Calculated properties

Compound  Symmetry  System  Theory  Remark  Result  expt.
HfZrO4  Pc, no. 7  vacancy on the zirconium sublattice (V(Zr)), net spin 1 μB at charge -3 and 0 μB at charge -4, in a metastable form at charge -4  DFT (r2SCAN)  one charge is never the lowest (negative U); this method missed its lab check  ε(3-/4-) − Ev 1.08 eV; Ec − ε(3-/4-) 3.38 eV  -
monoclinic HfO2  P21/c  interstitial B, net spin 0 μB at charge +3 and 1 μB at charge +2, in a metastable form at charge +2  hybrid DFT (HSE06)  one charge is never the lowest (negative U)  ε(3+/2+) − Ev 5.01 eV; Ec − ε(3+/2+) 0.71 eV  -
AlN  -  complex of a substitutional lithium impurity at the aluminum site and a hydrogen interstitial defect (Li(Al)–H(i)), in its lowest form at each charge  DFT (r2SCAN)  the spin is unsure; not checked against measurements  ε(+/0) − Ev 0.09 eV; pressure dependence of the (+1/0) level above EV, d(ET − EV)/dP -5 meV/GPa; pressure coefficient of EC − ε(+1/0) 47 meV/GPa  -
InAs  -  substitutional boron impurity at the arsenic site (B(As))  r2SCAN+rVV10 with HSE06 band edges  spin-orbit coupling matters here, and is left out; may be too deep; a charge may not be stable; only probably shallow; this method missed its lab check  ε(0/-) − Ev 0.10 eV; Ec − ε(0/-) 0.32 eV  -
B on S's site in free-standing monolayer 2H-WS2  -  -  hybrid DFT (HSE06)  such values missed their lab check  ε(+/0) − Ev -0.12 eV; Ec − ε(+/0) 2.48 eV; (+1/0) charge transition level relative to the vacuum level -6.23 eV; ε(0/-) − Ev 0.85 eV; Ec − ε(0/-) 1.51 eV; (0/-1) charge transition level relative to the vacuum level -5.26 eV  -
greenockite (CdS)  -  substitutional aluminum impurity at the cadmium site (Al(Cd))  DD-RSH-CAM + a hydrogenic model with r2SCAN's band mass  this method missed its lab check  ε(+/0) − Ev 2.78 eV; Ec − ε(+/0) 0.03 eV  CdS (P63mc): defect level below the conduction band = 0.03 eV (for Al, donor, Cd site), defect level below the conduction band = 0.03 eV (for Al, donor, on Cd site)
F_S–V_S complex with the vacancy across the layer in free-standing monolayer 2H-MoS2  -  -  rev-vdW-DF2  such values missed their lab check  ε(+/0) − Ev 0.65 eV; Ec − ε(+/0) 1.08 eV; (+1/0) charge transition level relative to the vacuum level -5.51 eV; ε(0/-) − Ev 1.71 eV; Ec − ε(0/-) 0.02 eV; (0/-1) charge transition level relative to the vacuum level -4.45 eV  -
Ge  -  substitutional oxygen impurity (O(Ge)), net spin 0 μB at charge 0 and 1 μB at charge -1  DD-r2SCAN  it has rearranged away from the named sites  ε(0/-) − Ev 0.25 eV; Ec − ε(0/-) 0.46 eV  Ge (Fd-3m): defect level above the valence band = 0.3 eV (for O, acceptor (0/-), substitutional)
InGaZnO4  P2/m, no. 10  complex of a substitutional aluminum impurity at the gallium site and a vacancy on the oxygen sublattice (Al(Ga)–V(O)), with its cations ordered, on the O site with 1 Ga + 3 In neighbours at a mean 2.15 Å, net spin 1 μB at charge +1 and 0 μB at charge 0, in a metastable form at charge 0  hybrid DFT (HSE06)  one charge is never the lowest (negative U); the pair isn't bound at some charges  ε(+/0) − Ev 2.84 eV; Ec − ε(+/0) 0.18 eV  -
Al substituting for Ga in free-standing monolayer GaTe  -  -  hybrid DFT (HSE06)  the defect holds the carrier little better than the perfect sheet does; such values missed their lab check  ε(+/0) − Ev -0.29 eV; Ec − ε(+/0) 2.46 eV; (+1/0) charge transition level relative to the vacuum level -6.02 eV  -
Si2N2O  Cmc21, no. 36  substitutional aluminum impurity at the silicon site (Al(Si)), net spin 2 μB at charge +1 and 1 μB at charge 0  HISS  this method missed its lab check  ε(+/0) − Ev 0.46 eV; Ec − ε(+/0) 6.97 eV  -
trigonal Te  P3121  B on Te's site  r2SCAN+rVV10 with HSE06 band edges  an unsure finite-size correction; spin-orbit coupling matters here, and is left out; a charge may not be stable; this method missed its lab check  ε(-/3-) − Ev 0.41 eV; Ec − ε(-/3-) 0.20 eV  -
Mo adatom on free-standing monolayer h-BN  -  -  dielectric-dependent range-separated hybrid r2SCAN  such values missed their lab check  ε(+/0) − Ev 2.69 eV; (+1/0) charge transition level relative to the vacuum level -5.15 eV  -
wurtzite BeO  P63mc  Mo on Be's site  hybrid DFT (HSE06)  not converged with the cell's size; less sure for a partly filled d or f shell; the host's gap may be too narrow  ε(3-/4-) − Ev 8.74 eV; Ec − ε(3-/4-) 0.82 eV  -
GaN  -  substitutional chlorine impurity at the nitrogen site (Cl(N))  DD-RSH-CAM + a hydrogenic model with r2SCAN's band mass  -  ε(2+/+) − Ev 3.52 eV; Ec − ε(2+/+) 0.11 eV; ε(+/0) − Ev 3.61 eV; Ec − ε(+/0) 0.03 eV  -
Se-site Zr in free-standing 1T-ZrSe2 single layer  -  -  rev-vdW-DF2  a shallow level, mostly set by the cell's size; depends on the cell's size; the same atoms are lower as another defect; such values missed their lab check  ε(+/0) − Ev 0.33 eV; Ec − ε(+/0) 0.13 eV; (+1/0) charge transition level relative to the vacuum level -5.43 eV  -
Si  -  technetium interstitial defect (Tc(i)), net spin 1 μB at charge 0 and 2 μB at charge -1  hybrid DFT (HSE06)  -  ε(0/-) − Ev 0.97 eV; Ec − ε(0/-) 0.17 eV  -
alpha-quartz SiO2  P3221, no. 154  complex of a substitutional fluorine impurity at the oxygen site and a vacancy on the silicon sublattice (F(O)–V(Si)), in its lowest form at each charge  DD-r2SCAN  not checked against measurements  ε(+/0) − Ev 4.01 eV; pressure dependence of the (+1/0) level above EV, d(ET − EV)/dP 42 meV/GPa; pressure coefficient of EC − ε(+1/0) 87 meV/GPa  -
2H-MoSe2  P63/mmc, no. 194  ruthenium interstitial defect (Ru(i))  DD-RSH-CAM  a lower state may be missing; less sure for a partly filled d or f shell; this method missed its lab check  ε(2+/+) − Ev 0.33 eV; Ec − ε(2+/+) 1.05 eV; ε(+/0) − Ev 0.68 eV; Ec − ε(+/0) 0.71 eV  -
alpha-AlF3  R-3c  Cl on F's site  DD-RSH-CAM  the host's gap may be too wide  ε(+/0) − Ev 5.34 eV; Ec − ε(+/0) 10.18 eV  -
beta-Ga2O3  C2/m, no. 12  complex of a substitutional carbon impurity at the oxygen site and a substitutional magnesium impurity at the gallium site (C(O)–Mg(Ga)), in its lowest form at each charge  DD-r2SCAN  the pair may not be bound; its two charges lie on unlike sites or axes; not checked against measurements  ε(-/2-) − Ev 4.41 eV; pressure dependence of the (-1/-2) level above EV, d(ET − EV)/dP 27 meV/GPa; pressure coefficient of EC − ε(-1/-2) 18 meV/GPa  -
alpha-Al2O3  R-3c  Ru on Al's site, net spin 1 μB at charge -4 and 0 μB at charge -5  DD-r2SCAN  one charge is never the lowest (negative U); an unsure charge correction  ε(4-/5-) − Ev 8.78 eV; Ec − ε(4-/5-) 1.37 eV  -
bixbyite In2O3  Ia-3, no. 206  substitutional chromium impurity at the indium site (Cr(In)), on the In site with 6 O neighbours at a mean 2.18 Å, net spin 2 μB at charge +1 and 3 μB at charge 0, in a metastable form at charge +1  HISS  this method missed its lab check  ε(+/0) − Ev 1.06 eV; Ec − ε(+/0) 2.48 eV  -
V_W substitution paired with a neighbouring Se vacancy in unsupported monolayer 2H-WSe2  -  -  hybrid DFT (HSE06)  such values missed their lab check  ε(-/2-) − Ev 2.15 eV; Ec − ε(-/2-) -0.07 eV; (-1/-2) charge transition level relative to the vacuum level -3.33 eV  -